Simulation summary

HSE run on Cu4Sn2BiSb (F222) finished: calculated electronic band gap = 0.00 eV
BEEF-vdW run on AgCuIn2 (P-6m2), on the lattice of PdCuIn2 finished: calculated electronic band gap = 0.00 eV
r²SCAN run on YGaSnSi (P4/mmm), +3% biaxial strain in the (110) plane, other dimensions held finished: calculated electronic band gap = 0.00 eV
GW (G₀W₀@r2SCAN) run on coesite (silica) (C2/c), +1% biaxial strain in the (100) plane finished: calculated electronic band gap = 8.91 eV [measured: unstrained SiO2 (phase not stated): band gap = 9.0 eV (300 K)]
PBE0 run on AcLaTl2Te3Se (C2/m), +1% biaxial strain in the (001) plane finished: calculated electronic band gap = 2.51 eV
HSE06+D3(BJ) run on SnF2O3S2 (P3_121) finished: calculated electronic band gap = 1.07 eV
HSE run on Sr2PdH4 (I4/mmm), on the lattice of Ca2PdH4 finished: calculated electronic band gap = 1.54 eV
HSE06+D3(BJ) run on C8O4Se2 (Pca2_1), on the lattice of C8O4S2 finished: calculated electronic band gap = 2.04 eV
r²SCAN run on KLuO2 (P6_3/mmc), at 5 GPa finished: calculated electronic band gap = 4.34 eV
HSE run on La4ZnCd2HgSi4 (C2), at 6 GPa finished: calculated electronic band gap = 0.00 eV
r2SCAN-L run on ordered Ba0.25Ca0.75O (Cmmm), at 4.5 GPa finished: calculated electronic band gap = 2.86 eV
LDA run on C3H9ClSn (P2_1/m), at 2 GPa finished: calculated electronic band gap = 4.74 eV
M06 run on Ga8As7Sb (I-42m) finished: calculated electronic band gap = 1.38 eV
LDA run on SiSe2 (Ibam), +1.5% uniaxial strain along [100], other dimensions held finished: calculated electronic band gap = 2.10 eV [measured: unstrained SiSe2 (phase not stated): band gap = 2.4 eV]
GGA-PBEsol run on WAg (Pm-3m) finished: calculated electronic band gap = 0.00 eV
r2SCAN+rVV10 run on Pt2Ge3Se5 (R-3m) finished: calculated electronic band gap = 0.00 eV